First-principles data

Formula  Space group  Method  Result
ZnPd₂Sr₂  Immm  r²SCAN  states at the Fermi level 0.46 per eV per atom
SnRh₅Y₂B₂  P4/mbm  r²SCAN  field gradient Vzz (Y) 6.44 ×10²¹ V/m²; field gradient's asymmetry (Y) 0.78; field gradient Vzz (Sn) 12.4 ×10²¹ V/m²; field gradient's asymmetry (Sn) 0.00; field gradient Vzz (B) -0.46 ×10²¹ V/m²; field gradient's asymmetry (B) 0.51
SrGa2Ge2O8  P21/c  r²SCAN  mean Bader charge (Sr) 1.72 e; mean Bader charge (Ga) 1.97 e; mean Bader charge (Ge) 2.48 e; mean Bader charge (O) -1.33 e
VAlF₅  Immm  r2SCAN+U  volume 11.9 Å³ per atom
Bi2MgS4  Fd-3m  HSE  calculated least direct gap 2.87 eV; calculated band gap with spin-orbit coupling 1.78 eV; calculated least direct gap with spin-orbit coupling 2.30 eV
Cu₃AsSe₄  Pmn2₁  r²SCAN  volume 21.3 Å³ per atom
AgBaSb  P6̄m2  r2SCAN+rVV10  shear modulus 29.1 GPa; Young's modulus 72.1 GPa; Poisson ratio 0.24; density 6.50 g/cm³; hydrostatic bulk modulus 43.8 GPa; universal anisotropy index 0.31
Cu₂SrSeS  Cmcm  r²SCAN  states at the Fermi level 0.011 per eV per atom